First-principles data

r2SCAN+rVV10 gives PtTiSe₄ (space group No. 10) an electron affinity of the monolayer of 5.14 eV, a monolayer thickness between outermost atomic centers of 3.02 Å, a bulk interlayer spacing of 5.97 Å and a minimum interlayer atom–atom distance of 3.65 Å.
r2SCAN with HSE06 band edges gives an Al vacancy defect in Ga₂AlN₃ (space group No. 44) (in the growth that favours it most) a formation energy for E_F in the middle of the band gap of 7.02 eV.